crystal  symmetry  case  theory  remark  result
langasite-type BTGS  -  -  DFT-r2SCAN  -  maximum phonon wavenumber 1033 cm-1; frequency of the highest longitudinal optical (LO) mode at the Γ point 1028 cm-1; first moment of the normalized phonon density of states 385 cm-1; Debye temperature from the mean phonon frequency 739 K; widest gap in the phonon density of states 95 cm-1; zero-point energy (ZPE) 71.7 meV per atom
BaCa2Y6O12  P-6  temperature: 300 K  DFT-r2SCAN  -  κ_lat 3.4 W/m-K; lattice thermal conductivity κl in the absence of isotopic disorder 3.4 W/m-K; lattice thermal conductivity including grain-boundary scattering (100 nm grains) 2.7 W/m-K; thermal diffusivity α (lattice only) 1.4 mm²/s; CV 2.38 MJ/(m³ K); mode-heat-capacity-weighted average anharmonic linewidth as a percentage of frequency 3.2
tetragonal strontium carbide  -  -  DFT-r2SCAN  -  largest ωLO among the polar modes 346 cm-1
Pb3TiO5  P21  temperature: 300 K  DFT-r2SCAN  -  κL ∥ a (within one 100 nm grain) 0.96 W/m-K; κL along b in a single 100 nm grain 0.74 W/m-K; lattice contribution to the thermal conductivity along c within one grain of size 100 nm 1.0 W/m-K
KAlF4  P4/mmm  electrons  HSE06+SOC  -  thermopower S with 1e+18 carriers/cm³ at 900 K -559 uV/K; thermopower S with 1e+19 carriers/cm³ at 900 K -362 uV/K; thermopower S with 1e+20 carriers/cm³ at 900 K -176 uV/K
SrB2S4  R-3  -  DFT-r2SCAN  -  average on-site force constant of Sr 48 N/m; average on-site force constant of B 327 N/m; average on-site force constant of S 205 N/m
MgHgSe2  Pmn21  -  r2SCAN+SOC  The undoped crystal's own electrons and holes change the coefficient by 10 μV/K or more up to 10¹⁸ per cm³ at 900 K, and the second set's often at heavier doping and lower temperature too. Those values hang on the gap, and on giving electrons and holes the same relaxation time. r2SCAN usually makes a gap too narrow. HSE06 gives these bands a gap of 1.31 eV  Seebeck coefficient S of the undoped material at 600 K -446 uV/K; Seebeck coefficient S of the undoped material at 900 K -312 uV/K
DyPS4  I41/acd  temperature: 300 K  DFT-r2SCAN  -  percentage ratio of third-order to harmonic forces under classical thermal sampling 16; percent of heat-carrying phonon scattering due to four-phonon processes 6; percentage contribution of tunneling to thermal conductivity 18
NaBeSb  P63/mmc  holes  HSE06+SOC  -  largest ratio of power factor to scattering time at 300 K 5.5 ×10¹⁰ W/(m K² s); largest ratio of power factor to scattering time at 600 K 19 ×10¹⁰ W/(m K² s); largest ratio of power factor to scattering time at 900 K 48 ×10¹⁰ W/(m K² s)
CaMgP2Se6  R3  -  r2SCAN+rVV10 and r2SCAN  -  C15 3.7 GPa
SrHfWO6  P-31c  temperature: 600 K  DFT-r2SCAN  -  median heat-carrier MFP 12 nm; v_median of heat-carrying phonons 2.3 km/s; median phonon lifetime (heat-carrying modes) 4.3 ps
BiInS3  P21/m  -  r2SCAN+rVV10  -  cell volume per atom 25 Å³/atom